DFT results

Co$_2$WAl (P4/mmm, no. 123) was studied in r2SCAN, where its logarithmic derivative of the magnetic moment with respect to volume equals 3.56 and its hydrostatic bulk modulus equals 181 GPa.

Within r2SCAN, ScCo$_6$Zn$_6$ (Immm, no. 71) is found to have a number of 3d electrons per scandium atom in filled states of 2.1, a Sc 3d-band center vs. E$_F$ (occupied states) of -2.24 eV, a number of 3d electrons per cobalt atom in filled states of 7.9, a Co 3d-band center vs. E$_F$ (occupied states) of -2.52 eV, a number of 3d electrons per zinc atom in filled states of 10 and a Zn 3d-band center vs. E$_F$ (occupied states) of -7.50 eV.

Within r2SCAN, SrYIn (P4/nmm, no. 129) is found to have a reflectance (λ = 450 nm) of 51 %, a reflectance (λ = 550 nm) of 47 %, a reflectance (λ = 633 nm) of 42 % and a reflectance (λ = 650 nm) of 44 %.

Within r2SCAN, La$_5$Ag$_2$Au$_5$ (C2/m, no. 12) is found to have an average volume per atom of 26.3 Å³/atom.

Within r²SCAN+rVV10, C$_6$H$_6$NBr (P2$_1$/m, no. 11) is found to have an EFG V$_{zz}$ (N) of -9.43 ×10²¹ V/m², a (V$_{xx}$ − V$_{yy}$)/V$_{zz}$ at the N site of 0.17, a magnitude of the N quadrupole coupling constant of 4.66 MHz, a position of the highest-frequency peak in the nitrogen NQR spectrum of 3.70 MHz, an EFG V$_{zz}$ (Br) of 70.1 ×10²¹ V/m² and a (V$_{xx}$ − V$_{yy}$)/V$_{zz}$ at the Br site of 0.09.

Within r2SCAN, CaPb$_3$Zr$_4$O$_{12}$ (P1, no. 1) is found to have a ΔH$_f$ of -2.92 eV per atom.

C$_{11}$H$_{14}$O$_8$ (P2$_1$, no. 4) was studied in r²SCAN+rVV10, where its energy above the ground-state hull equals 244 meV per atom, its E$_{coh}$ equals 4.75 eV per atom and its D$_{calc}$ equals 1.49 g/cm³.

Na$_3$Np$_4$O$_{12}$ (R$\bar{3}$, no. 148) was studied in r²SCAN+U, where its number of 6d electrons per neptunium atom in filled states equals 1.6, its Np 6d-band center vs. VBM (occupied states) equals -3.83 eV, its number of 5f electrons per neptunium atom in filled states equals 3.6, its Np 5f-band center vs. VBM (occupied states) equals -1.65 eV, its number of 2p electrons per oxygen atom in filled states equals 4.6 and its O 2p-band center vs. VBM (occupied states) equals -2.86 eV.

Ba$_2$Mg$_4$AuGe$_3$ (P$\bar{4}$m2, no. 115) was studied in r2SCAN, where its resistivity–mean free path product along the worst axis equals 212 ×10⁻¹⁶ Ω m².

HZO (HfZrO$_4$) (I4$_1$/a, no. 88) was studied in r2SCAN, where its ab-plane effective electron mass equals 0.74 m₀ and its electron effective mass m$_e$* along the c direction equals 2.5 m₀.

Within r2SCAN, Hf$_2$CuSi$_2$ (C2/m, no. 12) is found to have a density of states at the Fermi level with spin-orbit coupling of 0.36 per eV per atom and a spin-orbit-corrected cohesive energy E$_{coh}$ of 5.77 eV per atom.

Within r²SCAN+U, Na$_2$MnOsO$_6$ (I4/m, no. 87) is found to have a bare intraband plasma frequency ħω_p of 2.91 eV, a minimum principal-axis bare plasma energy ħω_p,min of 2.33 eV, a lowest plasmon energy of 4.22 eV, a photon-energy span of the clear window above the plasmon of 0.00 eV, an opaque-surface solar absorptance α$_{sol}$ of 68 % and a visible light transmittance of a 10 nm film of 47 %.

VFeNiAl (F-43m) was studied in r2SCAN, where its Re ε$_r$ at 633 nm wavelength equals 15 and its ε″(633 nm) equals 29.

MgPdCuGe (F-43m) was studied in r2SCAN, where its bare intraband plasma frequency ħω_p equals 6.73 eV, its lowest plasmon energy equals 16.00 eV, its opaque-surface solar absorptance α$_{sol}$ equals 37 %, its visible light transmittance of a 10 nm film equals 28 % and its average interband contribution to Im(ε) in the 800–2500 nm range equals 15.

RbCr$_3$O$_8$ (C2/m, no. 12) was studied in r²SCAN+U, where its dE_g/dP equals 19.2 meV/GPa, its computed volumetric deformation potential of the energy gap equals -0.48 eV, its computed V(∂E$_g$^dir/∂V) equals 0.16 eV, its logarithmic derivative of the magnetic moment with respect to volume equals -0.05 and its hydrostatic bulk modulus equals 25.0 GPa.

Within r2SCAN, Sc3NiIr2 (P4/mmm) is found to have a reflectance (λ = 450 nm) of 34 %, a reflectance (λ = 550 nm) of 44 %, a reflectance (λ = 633 nm) of 56 % and a reflectance (λ = 650 nm) of 58 %.

Ba$_6$Sc$_2$W$_3$O$_{18}$ (R$\bar{3}$m, no. 166) was studied in r²SCAN shifted to the HSE06 gap, where its zero-frequency electronic refractive index equals 2.12, its ε$_∞$ equals 4.50, its optical constant n at 589 nm equals 2.18, its long-wavelength birefringence equals 0.050, its birefringence at 589 nm equals 0.054 and its Abbe coefficient equals 27.

CuZnCl$_3$ (C2/m, no. 12) was studied in r²SCAN+rVV10, where its m*$_e$ (∥ layers) equals 0.38 m₀, its m*$_{DOS}$ (electrons) equals 0.40 m₀, its effective conduction band density of states (300 K) equals 6.4e+18 per cm³, its CB1–CB2 separation equals 1.06 eV, its hole effective mass equals 4.6 m₀ and its in-plane hole effective mass m*$_h$,∥ equals 3.1 m₀.

Within r2SCAN, yttrium metaphosphate (YP$_3$O$_9$) (P2$_1$/m, no. 11) is found to have an average Y Bader charge of 2.41 e, an average P Bader charge of 3.90 e and an average O Bader charge of -1.57 e.

AmTe$_2$O$_5$Br (I4/mmm, no. 139) was studied in r²SCAN+rVV10, where its m$_e$* equals 8.90 m₀.

V4O9 (Pnma) was studied in r²SCAN+U, where its second-order elastic constant C$_{44}$ equals 70.8 GPa, its second-order elastic constant C$_{55}$ equals 39.3 GPa and its second-order elastic constant C$_{66}$ equals 41.0 GPa.

Within r2SCAN, Y$_2$Pt$_3$In$_5$ (Cmc2$_1$, no. 36) is found to have a shortest Pt–In distance of 2.72 Å and a shortest Y–Pt distance of 2.90 Å.

Zr$_2$AgZn$_2$ (P4/mbm, no. 127) was studied in r2SCAN, where its average volume per atom equals 18.3 Å³/atom.

Within r²SCAN+rVV10, C10H12O4S (P21) is found to have a ΔH$_f$ of -0.32 eV per atom.